Simulation summary

fcc Ir Σ5 (210)[001] symmetric tilt grain boundary with O segregant (with 1.21 solute atoms per square nanometre) was studied in RPBE (remark: the same calculation in r2SCAN missed its lab check), where its segregation energy from its most stable site in bulk Ir (negative if bound) (most stable site) equals -1.24 eV.